First-principles data

Within optB88-vdW//r²SCAN+rVV10, HfCl4 adsorbed on a full inhibitor layer of pivalic acid (bound by tBuCOOH → C5H9O2* + ½ H2; 3.4 per nm²) on pristine Cu(111) (1.48 nm² cell) (remark: not checked against measurements) is found to have a molecular ΔE$_{ads}$ (negative for binding) of -0.46 eV.